Calculated properties

Calculations on orthorhombic Sn₃Ga₂In₃ (Immm, orthorhombic) with r²SCAN yield a density of 7.07 g/cm³.
Calculations on tetragonal Pt₄NiY₂Ge₃ (P4̄m2, tetragonal) with r²SCAN (remark: elastically unstable) yield a density of 11.5 g/cm³.
With r²SCAN, we obtain for cubic ZnAuAgY (F4̄3m, cubic) (remark: elastically unstable) a density of 9.81 g/cm³.
Calculations on tetragonal GaPd₃Sr₂Sb₄ (P4̄m2, tetragonal) with r²SCAN yield a density of 7.25 g/cm³.